Calculated properties

When Au substituting for In in In2Si2O7 (space group C2/m) (1 in 6) is calculated with vdW-DF-C09 (remark: doubtful: it includes the strain energy of another functional's geometry), the substitutional energy is 5.86 eV.

We ran PBEsol on Pt_In in InTe (space group Fm-3m, #225) (1 in 16) (remark: doubtful) and found that its substitutional energy is 0.27 eV.

When Se_P (6-fold site) in Ca3Al2P4 (space group C2/c, #15) (1 in 16) is calculated with MS0 (remark: doubtful: it includes the strain energy of another functional's geometry), the substitutional energy is 0.49 eV.

When Hf_Sr in SrAuIn2Ge (space group I4mm, #107) (1 in 5) is calculated with N12 (remark: doubtful: it includes the strain energy of another functional's geometry), the substitutional energy is 2.87 eV.

When Bi_Ca (12-fold site) in Ca2AsH (space group Cmcm, #63) (1 in 16) is calculated with MS0 (remark: doubtful: it includes the strain energy of another functional's geometry), the substitutional energy is 3.08 eV.

We ran HSE06 on Hf substituting for Ta in Ta2Mn3Ge (space group R-3m) (1 in 8) (remark: doubtful) and found that its substitutional energy is -1.86 eV.

We ran HSE06 on Al_Pb (site 2 of 2) in Pb3Sn2HgSe6 (space group P-1, #2) (1 in 9) (remark: doubtful: it includes the strain energy of another functional's geometry) and found that its substitutional energy is -0.33 eV.

When Hf_Zr in YZr2Zn9 (space group C2/m, #12) (1 in 6) is calculated with r²SCAN+SOC (remark: doubtful: it includes the strain energy of another functional's geometry), the substitutional energy is 0.27 eV.